Simulation summary

Formula	Symmetry	System	Functional	Remark	Result
LiLuTe2	P3m1	-	PET-OMat-S (machine-learned potential)	-	min. optical phonon freq. at Γ (imag. as negative) 72.40 1/cm; directionally averaged lattice thermal conductivity κL at room temperature 2.716 W m-1 K-1; lattice thermal conductivity perpendicular to the c axis at room temperature 3.338 W m-1 K-1; κL,c(300 K) 1.471 W m-1 K-1; isotopically pure lattice thermal conductivity κ_pure at room temperature, averaged over x, y and z 2.735 W m-1 K-1
orthorhombic Ru5V2W	Fmm2	-	PBEsol	-	electronic DOS in a window of about ±0.2 eV centered on the Fermi energy 0.996 states/eV per atom; polycrystalline shear modulus in the Voigt-Reuss-Hill approximation 104.6 GPa; polycrystalline Young's modulus (Hill) 280.4 GPa; polycrystalline Poisson's ratio ν (Hill average) 0.340; longitudinal acoustic velocity (polycrystalline average) 5.987 km s⁻¹; transverse wave speed cT in a polycrystalline solid 2.947 km s⁻¹
GaAl3N4	P3m1	-	PET-MAD-S 1.6 (machine-learned potential)	-	volume 10.7 Å^3/atom
tetragonal Ni2RuSi3	P4/mmm	-	HSE06	-	theoretical Eg 0.00 eV
NaAg2Cl3	I4/mmm	-	r²SCAN+D3(BJ)	-	theoretical Eg 1.90 eV
hexagonal AlCu2Hf	P6_3/mmc	at the lattice parameters of TiCu2Al	r2SCAN	-	electronic DOS in a window of about ±0.2 eV centered on the Fermi energy 0.268 states/eV per atom
rhombohedral In4BP5	R3m	-	HSE06	-	E_form -0.08 eV/atom
Rb2In2PbSn	P4mm	+3.6% shear strain between [001] and [110]	HSE06	doubtful	electronic DOS in a window of about ±0.2 eV centered on the Fermi energy 0.162 states/eV per atom
Ba3NiO4	R-3c	-1.2% uniaxial strain along [11-20]	HSE06	-	magnetic moment 0.25 μB/atom
PbTa2O6	P4/mmm	+2.25% uniaxial strain along [001], other dimensions held	r²SCAN0	-	theoretical Eg 4.21 eV
orthorhombic PtAg5	Cmmm	-	r²SCAN+rVV10	-	volume 16.5 Å^3/atom
orthorhombic RuTa	Pnma	-	HSE06	-	theoretical Eg 0.00 eV
FeNi3Al4	P4/mmm	+1.2% biaxial strain in the (100) plane	r2SCAN	-	theoretical Eg 0.00 eV
trigonal AlIn2P2As	P-3m1	-	PBEsol	without LO-TO splitting	highest Γ-point phonon frequency 271 1/cm
monoclinic GeSnO4	P2_1/c	-	r²SCAN+D3(BJ)-ATM	-	theoretical Eg 1.98 eV
Cu2Sn	P4/nmm	-	PBEsol	-	bulk resistivity × MFP, c direction 9.591 10⁻¹⁶ Ω m²
tetragonal Al2IrV	P4/mmm	-	r²SCAN-L	-	electronic DOS in a window of about ±0.2 eV centered on the Fermi energy 0.743 states/eV per atom; mean carrier speed at the Fermi energy 3.686 10⁵ m/s
rhombohedral CoLa	R-3m	-	SCAN	doubtful: the average over energy may be far from the value at the Fermi level itself, and can even change the other way	electronic DOS in a window of about ±0.2 eV centered on the Fermi energy 1.411 states/eV per atom
cubic ZnMgRb2F6	Fm-3m	-	PBEsol	-	polycrystalline Poisson's ratio ν (Hill average) 0.271; longitudinal acoustic velocity (polycrystalline average) 5.361 km s⁻¹; transverse wave speed cT in a polycrystalline solid 3.005 km s⁻¹; Debye temperature from elastic constants 417.1 K
rhombohedral Ta2B (ditantalum boride)	R3m	-	HSE12s	-	electronic DOS in a window of about ±0.2 eV centered on the Fermi energy 0.468 states/eV per atom
tetragonal Cu6PdPt	P4/mmm	-	r²SCAN+rVV10	-	volume 12.3 Å^3/atom
tetragonal AlInTiSc	I4/mmm	-	PET-OMat-S (machine-learned potential)	-	second-order elastic constant C44 68.96 GPa; polycrystalline Poisson's ratio ν (Hill average) 0.268; longitudinal acoustic velocity (polycrystalline average) 5.207 km s⁻¹; transverse wave speed cT in a polycrystalline solid 2.930 km s⁻¹; Debye temperature from elastic constants 361.2 K
K2LaYO4	P2/m	+1.12% shear strain between [010] and [001]	vdW-DF3-opt2	-	strain energy 0.234 meV atom⁻¹; τ 0.388 GPa
trigonal WSTe	P-3m1	-	optB88-vdW	-	volume 22.4 Å^3/atom